Computed values

[GGA-PBEsol] Hf4NbMoN6 (Amm2): bulk modulus = 297 GPa
[PET-OMat-S (machine-learned potential)] NaGaSb (C2/m): bulk modulus = 23 GPa
[GGA-PBEsol] cubic perovskite rubidium cadmium chloride: bulk modulus = 36 GPa
[GGA-PBEsol] TiFe3Al2 (P4/mmm): bulk modulus = 193 GPa
[GGA-PBEsol] CaP4 (P2_1/c): bulk modulus = 51 GPa
[GGA-PBEsol] CuIn2BiSe2 (I-4m2): bulk modulus = 50 GPa
[PET-OMAD-S (machine-learned potential)] Ag6SbPS6 (R3): bulk modulus = 31 GPa
[SevenNet-0 (machine-learned potential)] layered perovskite potassium tetrafluoromanganate(II): bulk modulus = 36 GPa
[GGA-PBEsol] RhCo2 (Fd-3m): bulk modulus = 248 GPa
[MACE-MPA-0 (machine-learned potential)] Nb8Fe (I4/mmm): bulk modulus = 186 GPa
[PET-OMat-S (machine-learned potential)] V6MoFe (P4/mmm): bulk modulus = 198 GPa
[GGA-PBEsol] Ni7Si (Fm-3m): bulk modulus = 233 GPa
[PET-OMat-S (machine-learned potential)] Ga2STe2 (Imm2): bulk modulus = 21 GPa
[GGA-PBEsol] zinc-blende SnGe: bulk modulus = 53 GPa
[GGA-PBEsol] RbNbCl6 (C2/m) (remark: doubtful: it relaxed to a cell whose proportions differ from the given one's by over 8%): bulk modulus = 12 GPa
[vdW-DF-C09] LiNbIrAl (F-43m): bulk modulus = 183 GPa
[GGA-PBEsol] La4RhLi3 (Pmm2): bulk modulus = 24 GPa
[r²SCAN] WRh3 (Pm-3m): bulk modulus = 311 GPa
[SevenNet-0 (machine-learned potential)] Cu6MoO8 (Pm-3): bulk modulus = 123 GPa
[PET-OMAD-S (machine-learned potential)] ScAuGa (Imm2): bulk modulus = 106 GPa
[GGA-PBEsol] V5RuSi2 (P-4m2): bulk modulus = 231 GPa
[SevenNet-0 (machine-learned potential)] RbLiIrF6 (P312): bulk modulus = 26 GPa
[r²SCAN] Rh3Zn2In (P4/mmm): bulk modulus = 187 GPa
[r²SCAN] CsBrF6 (caesium hexafluorobromate) (R-3m): bulk modulus = 17 GPa
[PET-OMAD-S (machine-learned potential)] In8As7Sb (P-4m2): bulk modulus = 51 GPa
[PET-OMat-S (machine-learned potential)] Zr2TiRh3 (Immm): bulk modulus = 165 GPa
[r²SCAN] Mg2GeO4 (magnesium orthogermanate) (I-42d): bulk modulus = 99 GPa; vs measured: Mg2GeO4 (olivine, Pnma): bulk modulus = 120 GPa (single crystal, 298 K, adiabatic)
[GGA-PBEsol] NaAlTiSe4 (I-4): bulk modulus = 15 GPa
[MACE-MPA-0 (machine-learned potential)] CuSb2PtO6 (R3): bulk modulus = 38 GPa
[MACE-MPA-0 (machine-learned potential)] RuCo4Ir3 (Pmmm): bulk modulus = 279 GPa
[MACE-MPA-0 (machine-learned potential)] Sc3As2Bi (P6_3/mmc): bulk modulus = 76 GPa
[PET-OMAD-S (machine-learned potential)] Ti5Nb4Al (P4/mmm): bulk modulus = 115 GPa